| compound | space group | functional | remark | net magnetization [μB/atom] |
|---|---|---|---|---|
| Ho8Bi3O8Te | C2/m | r²SCAN | 4f moments left out | 0.0 |
| Lu3Sb2Te3 | I4/mmm | r2SCAN+rVV10 | - | 0.0 |
| rhombohedral SrTiO3 | R3m, #160 | r²SCAN | - | 0.0 |
| cubic ordered Hf0.75Ti0.25N | Pm-3m, #221 | PBEsol | - | 0.0 |